1. AlScN2 (C2/m), biaxially strained by +3% in the (001) plane: DFT-PBEsol volume per atom 10.3 Å³/atom